{"compound": "AsCuMg", "space_group": "#129", "method": "r²SCAN", "relative total energy ΔE of the half-Heusler structure [meV atom⁻¹]": 30}
{"compound": "GeInNa", "space_group": "#129", "method": "r²SCAN", "relative total energy ΔE of the half-Heusler structure [meV atom⁻¹]": -50}
{"compound": "CdNaP", "space_group": "#129", "method": "r²SCAN", "relative total energy ΔE of the half-Heusler structure [meV atom⁻¹]": -4}
{"compound": "GaPtTi", "space_group": "#194", "method": "r²SCAN", "relative total energy ΔE of the half-Heusler structure [meV atom⁻¹]": 78}